Q: What does r2SCAN give for InZn3La4 (No. 166)?
A: The permittivity at 633 nm (ε1) is -3.5 and the permittivity at 633 nm (ε2) is 22.